Computed values

When Si replacing B paired with a B monovacancy in h-boron nitride (at the measured lattice, charge -1, spin 1/2, about C1 symmetry, nucleus: N with 2 B at 1.39 Å, 2.61 Å from the atom with the most spin) is calculated with HSE06 hybrid DFT, the ¹⁴N principal hyperfine coupling constant (smallest in magnitude) is 57.2 MHz, the principal component of A(¹⁴N) with the second-largest magnitude is 59.0 MHz, the A(¹⁴N) principal value (largest in magnitude) is 96.7 MHz and the core contribution to A_iso(¹⁴N) is -12.3 MHz.
We ran HSE06 hybrid DFT on Ge on Al's site next to Sc on Al's site in wurtzite AlN [P63mc] (charge 0, spin 1/2, about C1 symmetry, nucleus: N with 2 Al at 1.84 to 1.86 Å, 1 Ge at 1.89 Å and 1 Sc at 2.08 Å, 1.89 Å from the atom with the most spin) (remark: this charge is never the stable one) and found that its ¹⁴N principal hyperfine coupling constant (smallest in magnitude) is 30.5 MHz, its principal component of A(¹⁴N) with the second-largest magnitude is 30.7 MHz, its A(¹⁴N) principal value (largest in magnitude) is 46.0 MHz and its core contribution to A_iso(¹⁴N) is -4.35 MHz.
When Ni replacing Si in sinoite (disilicon dinitride oxide) (charge +1, spin 5/2, about C1 symmetry, nucleus: N with 2 Si at 1.75 Å and 1 Ni at 1.85 Å, 1.85 Å from the atom with the most spin) is calculated with HSE06 hybrid DFT, the ¹⁴N principal hyperfine coupling constant (smallest in magnitude) is 2.92 MHz, the principal component of A(¹⁴N) with the second-largest magnitude is 7.26 MHz, the A(¹⁴N) principal value (largest in magnitude) is 21.5 MHz and the core contribution to A_iso(¹⁴N) is -7.24 MHz.
We ran HSE06 hybrid DFT on N replacing O paired with N replacing O in hexagonal lanthanum oxide [P-3m1] (charge +2, spin 1, on the O site with 6 La at a mean 2.73 Å and the O site with 4 La at a mean 2.39 Å, about Cs symmetry, nucleus: N with 1 N at 1.26 Å and 6 La at 2.69 to 3.08 Å, part of the defect and with the most spin) and found that its ¹⁴N principal hyperfine coupling constant (smallest in magnitude) is -13.0 MHz, its principal component of A(¹⁴N) with the second-largest magnitude is 18.4 MHz, its A(¹⁴N) principal value (largest in magnitude) is 19.6 MHz and its core contribution to A_iso(¹⁴N) is -20.6 MHz.
We ran HSE06 hybrid DFT on Li replacing Ga paired with a Li interstitial defect in alpha-gallium nitride (charge +1, spin 1, about Cs symmetry, nucleus: N with 4 Ga at 1.93 to 1.95 Å, 2.98 Å from the atom with the most spin, mean of 2 alike) and found that its ¹⁴N principal hyperfine coupling constant (smallest in magnitude) is 0.31 MHz, its principal component of A(¹⁴N) with the second-largest magnitude is 0.35 MHz, its A(¹⁴N) principal value (largest in magnitude) is 5.18 MHz and its core contribution to A_iso(¹⁴N) is -1.58 MHz.
When Re replacing Si in β-silicon nitride [P6_3/m] (charge 0, spin 1/2, about Cs symmetry, nucleus: N with 2 Si at 1.70 to 1.72 Å and 1 Re at 1.89 Å, 1.89 Å from the atom with the most spin) is calculated with HSE06 hybrid DFT, the ¹⁴N principal hyperfine coupling constant (smallest in magnitude) is -1.86 MHz, the principal component of A(¹⁴N) with the second-largest magnitude is -2.69 MHz, the A(¹⁴N) principal value (largest in magnitude) is -2.88 MHz and the core contribution to A_iso(¹⁴N) is 0.73 MHz.
We ran HSE06 hybrid DFT on N replacing O paired with Na replacing Mg in cubic MgO (magnesium oxide) [Fm-3m] (charge +3, spin 1/2, about C1 symmetry, nucleus: N with 2 O at 1.36 to 1.37 Å, 3 Mg at 1.96 to 2.35 Å and 1 Na at 2.31 Å, part of the defect and with the most spin) and found that its ¹⁴N principal hyperfine coupling constant (smallest in magnitude) is 0.65 MHz, its principal component of A(¹⁴N) with the second-largest magnitude is 2.21 MHz, its A(¹⁴N) principal value (largest in magnitude) is 110 MHz and its core contribution to A_iso(¹⁴N) is -35.7 MHz.
We ran HSE06 hybrid DFT on Ga on In's site next to N on O's site in bixbyite In2O3 [Ia-3] (charge 0, spin 1/2, on the In site with 6 O at a mean 2.19 Å, about C1 symmetry, nucleus: N with 1 Ga at 2.00 Å and 3 In at 2.18 to 2.49 Å, part of the defect and with the most spin) and found that its ¹⁴N principal hyperfine coupling constant (smallest in magnitude) is -12.0 MHz, its principal component of A(¹⁴N) with the second-largest magnitude is -12.4 MHz, its A(¹⁴N) principal value (largest in magnitude) is 98.9 MHz and its core contribution to A_iso(¹⁴N) is -38.6 MHz.